{"compound": "Lu₂AsO₂", "space_group": "I4/mmm, tetragonal", "method": "HSE06 hybrid DFT", "D(E) averaged from about 0.2 eV below to about 0.2 eV above E_F [states/eV per atom]": 0.118}
{"compound": "In₅AlN₄P₂", "space_group": "R3, rhombohedral", "method": "HSE06 hybrid DFT", "D(E) averaged from about 0.4 eV below to about 0.4 eV above E_F [states/eV per atom]": 0.072}